Within HSE06, interstitially incorporated O close to where an amorphous Al2O3 film meets bixbyite-phase In2O3(001) (a-Al2O3 side, 0.4 Å from interface 2, nearest neighbors 2 Al and 1 In (q = +2), 4 Al (q = -2)) (remark: one site in one model; the defect moves or rebonds away from this site) is found to have a net spin magnetic moment in charge state +2 of 0.00 Bohr magnetons, a d(O–Al), shortest bond of the O atom, q = +2 of 1.770 Å and an IAO partial charge on O (charge state +2) of -0.85 e.
B at an interstitial site near the interface between (001)-oriented silicon and its SiO2 overlayer in model 2 (0.6 Å into the Si from interface 1, bonded to 2 O + 1 Si at charge +1, bonded to 2 O + 1 Si at charge -1) was studied in HSE06 (remark: one site in one model), where its net spin magnetic moment in charge state 0 equals 1 Bohr magnetons, its d(B–O), shortest bond of the B atom, q = 0 equals 1.346 Å, its IAO partial charge on B (charge state 0) equals 0.37 e and its largest atomic Hirshfeld spin population, on Si, charge state 0 equals 0.52 Bohr magnetons.